| compound | space group | functional | Voigt–Reuss–Hill shear modulus [GPa] | Young's modulus E in the Hill approximation [GPa] | C11 [GPa] | C12 [GPa] | C44 [GPa] | expt. |
|---|---|---|---|---|---|---|---|---|
| rock-salt NaCl | - | PBE+D3 | 15.31 | 37.84 | 50.80 | 10.39 | 12.70 | shear modulus 14.8 GPa (treated as isotropic solid), Young's modulus 40 GPa (rock salt), C11 48.7 GPa (cubic, single crystal, 298 K), C12 12.4 GPa (single crystal, 298 K, adiabatic), C44 13 GPa (rock-salt, 298 K) |
| Hg3Bi2 | Pn-3m | PET-MAD-S 1.6 (machine-learned potential) | 2.20 | 6.47 | 39.96 | 35.12 | 2.06 | - |